IrPdV₁₄ (Pm3̄m) | DFT-LDA (remark: doubtful: it includes the strain energy of another functional's geometry) | E_mix (ref. V₇Ir and V₇Pd, both Im3̄m) -3.082 meV per atom